Calculated properties

| Compound | Space group | Case | Theory | Remark | Result |
|---|---|---|---|---|---|
| monoclinic HfO<sub>2</sub> | - | Mn at the Hf position (MnHf), charge 0, spin 3/2, about C1 symmetry, nucleus: O with 1 Mn at 1.86 Å and 2 Hf at 2.08 to 2.09 Å, 1.86 Å from the atom with the most spin | r2SCAN on HSE06 geometries | - | ¹⁷O nuclear quadrupole coupling e²Qq/h -4.98 MHz; ∫(ρ↑ − ρ↓) dV over the atom's Voronoi cell -0.009 electrons |
| α-quartz SiO<sub>2</sub> | No. 154 | native O interstitial (O<sub>i</sub>), charge -1, spin 1/2, about C1 symmetry, nucleus: O with 2 Si at 1.69 to 1.80 Å, part of the defect, 1.98 Å from the atom with the most spin | r2SCAN on HSE06 geometries | the sign means little, as η is near 1 | ¹⁷O nuclear quadrupole coupling e²Qq/h 6.00 MHz |